## V$_3$AsP$_2$ (Cmcm)
DFT-PBEsol results
computed electronic band gap: 0.0 eV

## rock-salt muriate of potash(001) slab (Fm-3m), 6.2 Å film
hybrid DFT (HSE06) results
conduction band minimum below the vacuum level: 1.1 eV
experiment: KCl (Fm-3m): electron affinity = 0.413 eV